Simulation summary

Crystal; Symmetry; System; Theory; Remark; Result
Be-Hf co-doped wurtzite GaN with 25% Be and 25% Hf on the cation sites; -; fully relaxed, single Ga₂₄Be₁₂Hf₁₂N₄₈ SQS; HSE06; the same calculation in r2SCAN+rVV10 missed its lab check; "εxx^∞ (x ⊥ c) 5.50; ε∞ (E ∥ c) 5.68"
bare Mo(110) surface; -; "tricarbonyl(trimethylenemethane)ruthenium adsorbed on a full inhibitor layer of butanethiol (bound by BuSH → C4H9S* + ½ H2; 5.9 per nm²), A = 1.54 nm² per cell"; r²SCAN+rVV10; -; "d(O_mol···H_inh), shortest 2.59 Å; h(Ru) of the precursor above the uppermost heavy atom of the unperturbed layer 3.7 Å; net Bader charge of the adsorbed molecule -0.01 e"
SiF₄ on the mixed cobalt/silicon-terminated CoSi (100) surface; -; -; r²SCAN+rVV10//rev-vdW-DF2; "the same calculation in rev-vdW-DF2 missed its lab check; the slab's lower magnetic state isn't used"; "adsorption energy ΔE_ads (exothermic negative) -0.33 eV; energy of formation from HF(g), SiH₄(g) and H₂(g) -5.86 eV"
tetragonal P42/nmc ZrO₂ with Sr substituting 6.25% of the cation sites and charge-compensating vacancies on 3.12% of the O sites; -; fully relaxed, single Zr₃₀Sr₂O₆₂ SQS; r²SCAN+rVV10; "this method missed its lab check; functionals disagree widely"; "tr(ε^S)/3 (static, relative) 49.8; lowest eigenvalue of the clamped static dielectric tensor 23.7; intermediate principal value of the clamped static dielectric tensor 48.2; ε_max^S (static, largest principal value) 77.4"
gas-phase dissociative ionization e⁻ + ZnEt(SH) → Zn(SH)⁺ + C2H5 + 2 e⁻; -; -; r²SCAN-D4//ωB97X-D3(BJ); not checked against measurements; 0 K thermochemical threshold energy 10.99 eV
OH-terminated α-cristobalite SiO₂(101) with 4.9 single Si-OH groups per nm²; -; "band of the bend of OH bonded to Si (the 2nd highest in wavenumber of 3 such; one mode per cell) at the reacting site after the step O-SiH2I* + H2O → O-SiH2(OH)* + HI (earlier: SiH2I2 binds at O-H and loses I as HI), in-plane cell area of 1.6 nm²"; r²SCAN+rVV10; "such values missed their lab check in r2SCAN+rVV10; the product may have lower forms"; "harmonic vibrational wavenumber ν̃ 1034 1/cm; harmonic vibrational frequency upon H-to-D isotopic substitution 782 1/cm"
CuZr₂; I4/mmm; after r2SCAN structural relaxation; HSE06 + Boltzmann transport with a constant relaxation time; "the same calculation in r2SCAN missed its lab check on Hall coefficients for a constant mean free path; the lattice has imaginary phonons at 295 K in one or more functionals; the mean Hall coefficient's sign depends on the scattering that is assumed"; "ordinary Hall coefficient R0 at 295 K in a weak field parallel to a (negative for electron-like carriers) 1.92 ×10⁻¹⁰ m³/C; RH (ordinary, B → 0, B ∥ c, T = 295 K, negative if electron-like) -1.28 ×10⁻¹⁰ m³/C; orientation-averaged normal Hall coefficient at 295 K (low field, negative for n-type conduction) 0.852 ×10⁻¹⁰ m³/C"
pristine C54 TiSi₂(001); -; C atom (bonded to 3 H and C) of intact adsorbed Pt(MeCp)Me3, surface concentration Γ = 0.64 nm⁻²; RPBE ΔSCF on r²SCAN+rVV10 geometries; "not checked against measurements; the thin slab distorts; the surface is metastable, as it has a lower form; partly dissociated, with a bond stretched by over 18%; at best metastable, as a reacted form is lower"; core-level C 1s binding-energy shift (relative to C bonded to 3 H and C in gaseous Pt(MeCp)Me3, after adding the adsorbate-free surface's work function) -1.93 eV
the reactant complex of the gas-phase abstraction ScCl3 + SiH3 → ScCl2 + SiH3Cl; -; doublet; ωB97X-D3(BJ); -; "ΔS(298 K, 1 bar) relative to separated reactants -106.6 J/(mol K); length of the extra scandium-silicon bond connecting the two reaction partners 2.87 Å; Mayer bond order (MBO) of the additional Sc–Si bond linking the reactants 0.41; Hirshfeld fragment charge (first reactant) -0.21 e; net spin population (α − β) on the first reactant moiety 0.35"
gas-phase reaction TiCp2(OiPr)2 → TiCp2(OH)(OiPr) + propene; -; -; transition-state theory on PBE0-D3(BJ); not checked against measurements; "base-10 logarithm of the high-pressure limiting rate constant (in s⁻¹) at 200 °C -14.3; base-10 logarithm of the high-pressure limiting rate constant (in s⁻¹) at 300 °C -9.5; base-10 logarithm of the high-pressure limiting rate constant (in s⁻¹) at 400 °C -6.0"
amorphous Al₂O₃ with 7.2 OH/nm²; -; "reaction [C6H6N]* + GaMe3 → Me* + [C6H6N]GaMe2 (GaMe3 = trimethylgallium) at a full inhibitor layer of aniline (bound by aniline + OH* → C6H6N* + H2O; 4.5 per nm²), less one molecule per cell,, A = 1.11 nm² per cell"; HSE06-D3(BJ)//r²SCAN+rVV10; "not checked against measurements; one patch of a glass that a learned potential made; the slab has a lower form"; "reaction energy from the separated reactants to the adsorbed products 0.40 eV; reaction energy including product desorption, relative to the separated reactants 0.79 eV"
amorphous In-Ga-Zn oxide (In:Ga:Zn = 1:2:1); -; O atom (bonded to 2 Ga and 1 Zn at 1.82 to 1.97 Å), defect-free, quenched sample 2; r²SCAN with semicore states; "such values missed their lab check; a learned potential made the glass"; ¹⁷O quadrupolar coupling constant C_Q 4.71 MHz
5L WS₂ (AbA BcB AbA CaC AcA); -; stacking listed bottom to top, anions in uppercase; optB86b-vdW; not checked against measurements; "a (constrained to the monolayer lattice constant aML) 3.168 Å; interlayer binding energy per interface 25.18 meV Å⁻²; electrostatic potential offset between vacuum plateaus (top minus bottom) 57.7 mV; 2D polarization Pz (+z upward, normal to the layers) 0.511 pC/m"
polar orthorhombic (Pca21) ZrO2 with Ce on 12.5% of the cation sites; -; stress-free, one quasi-random Zr28Ce4O64 cell, single domain, axis 1 the long one and 3 along the polarization as counted from fluorite; r²SCAN+rVV10; not checked against measurements; "piezoelectric stress coefficient e33 -1.84 C m⁻²; piezoelectric stress coefficient e31 -1.48 C m⁻²; piezoelectric stress coefficient e32 -1.81 C m⁻²; piezoelectric stress coefficient e15 -0.17 C m⁻²; piezoelectric stress coefficient e24 0.73 C m⁻²"
electron-impact cracking of MoO₂H₂ gas to Mo(O)H₂⁺ + O + 2e⁻; -; -; CCSD(T)//ωB97X-D3(BJ); "not checked against measurements; some of this molecule's thresholds have a large triples correction"; 0 K thermochemical threshold energy 14.87 eV
tetragonal (P42/nmc) ZrO2 with Se on 1.56% of the anion sites; -; fully relaxed Zr₃₂O₆₃Se supercell; r²SCAN+rVV10; the tetragonal cell is distorted, and is tetragonal only on average; crystallographic density 6.029 g/cm3
Si-terminated hexagonal MoSi₂(10-11) with adsorbed SiBrI₂; -; -; optB88-vdW//rev-vdW-DF2; "the same calculation in rev-vdW-DF2 missed its lab check; the surface itself rearranges"; formation energy w.r.t. HBr(g) + SiH₄(g) + HI(g) + H₂(g) -3.48 eV
zinc blende Si₀.₅Ge₀.₅; -; interstitial hydrogen next to interstitial oxygen (Hᵢ–Oᵢ), an ordered alloy, charge 0, spin 1/2, about Cs symmetry, nucleus: Si with 4 Ge at 2.40 Å, 5.98 Å from the atom with the most spin; HSE06; "this charge is never the stable one; the isotropic part lacks core polarization"; "smallest-magnitude principal value of the ²⁹Si hyperfine tensor -22.6 MHz; median-magnitude eigenvalue of A(²⁹Si) -23.6 MHz; largest-magnitude principal component of A(²⁹Si) -31.5 MHz"
CH₃CH(ads) on TiSi(210) (Si-term., b < c < a); -; -; rev-vdW-DF2; -; "d_min(C–Si), adsorbate C to surface Si 1.89 Å; d_min(C–Ti), adsorbate C to surface Ti 2.20 Å; d_min(H–Ti), adsorbate H to surface Ti 2.04 Å; longest C-H bond length in the adsorbate 1.15 Å; C–C bond length in the adsorbate 1.51 Å"
Si; Fd-3m; struck Si lattice atom, struck atom bonded to 4 Si, 14.3 eV transferred, single event, 144 atoms per cell, 0 K, initial momentum along [0.83 -0.98 -1], 5° off the direction to a bonded atom, Si lying 2.4 Å downrange at a lateral offset of 0.2 Å; r²SCAN molecular dynamics; -; "PKA displacement at t = 37.89 fs 0.62 Å; PKA displacement at t = 56.49 fs 0.29 Å; PKA displacement at t = 82.35 fs 0.14 Å"
adsorbate layer of CH₃O on CoSi₂(111) with Si termination; -; in-plane cell area 1.12 nm²; r²SCAN+rVV10//rev-vdW-DF2; not checked against measurements; adsorbate formation energy, averaged over all adsorbates at 0.9/nm², with respect to CH₄(g), H₂O(g) and H₂(g) 0.31 eV
gaseous Ru(cod)(CO)2⁺; -; cation of: dicarbonyl(1,5-cyclooctadiene)ruthenium; ωB97M-V//ωB97X-D3(BJ); -; ground state multiplicity M 2
beta-Ga2O3; C2/m; Si on Ga's site, charge +1, on the Ga site with 4 O at 1.84 to 1.87 Å, atom: Ga with 4 O at 1.83 to 1.89 Å, 3.0 Å from the defect; HSE06 ΔSCF on r²SCAN geometries; such values missed their lab check, which had only other elements; "Ga 2p binding energy shift with respect to the corresponding site in the pristine bulk 0.57 eV; ΔEB(Ga 2p) relative to the perfect-crystal Ga site average 0.62 eV"
YSi; Cmcm; 0.2 at% Si above stoichiometry; PBEsol + dilute-defect thermodynamics; "the same calculation in r2SCAN missed its lab check on diffusion in compounds; a lower path may exist"; "effective activation energy for diffusion via Si vacancies along the b axis at 300 °C (formation + migration) 7.92 eV; effective activation energy for diffusion via Y vacancies along the b axis at 300 °C (formation + migration) 3.67 eV; Q_eff ∥ b (300 °C, Si antisite-vacancy pair, formation + migration) 2.38 eV; Q_eff ∥ b (300 °C, Y antisite-vacancy pair, formation + migration) 13.37 eV; effective activation energy for divacancy-mediated diffusion along the b axis at 300 °C (formation + migration) 5.65 eV; apparent activation energy for b-axis diffusion at 300 °C, Si interstitial mechanism, formation plus migration 2.92 eV"
Cu₄Y₃Ge₄; Immm; r2SCAN-relaxed structure, a < b < c; PBEsol + Boltzmann transport with a constant relaxation time; "the same calculation in r2SCAN missed its lab check on Hall coefficients for a constant mean free path; so anisotropic that a polycrystal's value can lie far from the mean"; "ordinary Hall coefficient R0 at 295 K in a weak field parallel to a (negative for electron-like carriers) 6.17 ×10⁻¹⁰ m³/C; ordinary RH (B ∥ b, B → 0, 295 K) 0.266 ×10⁻¹⁰ m³/C; RH (ordinary, B → 0, B ∥ c, T = 295 K, negative if electron-like) 9.16 ×10⁻¹⁰ m³/C; orientation-averaged normal Hall coefficient at 295 K (low field, negative for n-type conduction) 5.20 ×10⁻¹⁰ m³/C"
single gas-phase pair of neutral Ga atoms; -; pair energy minus the sum of the isolated-atom energies, lowest state found; scalar-relativistic LDA; not checked against measurements; "interaction energy at a separation of 0.6 Å 830.0 eV; interaction energy at a separation of 0.7 Å 480.0 eV; interaction energy at a separation of 0.8 Å 287.9 eV; interaction energy at a separation of 0.9 Å 169.5 eV; interaction energy at a separation of 1 Å 100.5 eV; interaction energy at a separation of 1.1 Å 61.10 eV"
pristine Cu(111); -; Hf atom (bonded to 4 F, and to 2 Cu of the surface) of intact adsorbed HfF4, surface concentration Γ = 1.14 nm⁻²; r²SCAN ΔSCF on r²SCAN+rVV10 geometries; "not checked against measurements; less sure for a transition metal in a compound"; "work-function-corrected Hf 4f7/2 binding energy shift vs. Hf with 4 bonded F neighbours in HfF₄ vapour (Φ of the adsorbate-free surface added) -3.83 eV; initial-state Hf 4f7/2 CLS vs Hf bonded to 4 F in HfF₄(g), after adding Φ of the adsorbate-free surface -0.52 eV; core-hole relaxation component of the hafnium 4f7/2 binding energy shift relative to Hf bonded to 4 F in an isolated HfF₄ molecule, vacuum-aligned by adding the work function of the adsorbate-free slab -3.31 eV"
Rh; Fm-3m; boron interstitial at a coherent twin boundary (CTB) lying on (111); r2SCAN; not checked against measurements; "E_seg at the most favorable fault site, negative for attraction to the fault 0.205 eV; segregation energy at the lowest-energy site near the fault (negative = bound) 0.032 eV"
the reaction Al(C2H5)Br* → Al(C2H5)* + Br* on Al-terminated γ-TiAl(110); -; -; harmonic transition-state theory on r²SCAN+rVV10//rev-vdW-DF2; "the same calculation in rev-vdW-DF2 missed its lab check on barriers; the slab's lower magnetic state isn't used"; "lg(k_fwd/s⁻¹) at 200 °C 11.0; lg(k_fwd/s⁻¹) at 300 °C 11.2; lg(k_fwd/s⁻¹) at 400 °C 11.4; log10 of the backward rate constant in site⁻¹ s⁻¹ at 300 °C and unit coverages 11.9"
SiON wet-etch step in which H₃PO₄ cleaves the Si-N bond of the model cluster Si(OSiH₃)₂(NH₂)-NHSiH₃ in water; -; explicit solvation by 3 further H2O, 1 mol dm⁻³ etchant, by an associative mechanism; r²SCAN-D4/SMD//B3LYP-D4; this method missed its lab check; ΔG(separated reactants → product complex) at 25 °C -37.4 kJ mol⁻¹
organosilicate glass (SiCOH) with two methyl groups to three Si (modelled as Si27C18O45H54); -; reaction Si-CH3 + H2 → Si-H + CH4 of one molecule with one Si-CH3 bond, at one 1.84 Å bond picked as typical, with the attacked Si bonded to 3 O and 1 C, and the leaving C to 3 H and 1 Si at angles of 110°, 110° and 111° to the bond; PBE0-D3(BJ) on r²SCAN+rVV10 geometries; "not checked against measurements; the glass is a bond-switching model"; insertion energy of the intact molecule from the gas phase to a site beside the bond in the empty glass -0.14 eV
amorphous InGaZnO₄ with a low mass density of 5.53 g cm⁻³; -; "In atom (bonded to 5 O; 3.76 Å from the defect) at an O vacancy holding two H (charge 0; as two H on metals; the missing O was bonded to 4 In; nearest metals In at 2.1 Å, In at 2.3 Å, In at 2.3 Å, In at 2.5 Å and Zn at 3.5 Å)"; r2SCAN; "not checked against measurements; a learned potential made the glass; the structure isn't a minimum in HSE06; with the core hole its sign may differ"; "initial-state contribution to the In 1s binding energy shift from the average over In atoms in the defect-free film 0.12 eV; In 1s binding energy shift without final-state effects, relative to the same atom in the absence of the defect -0.13 eV"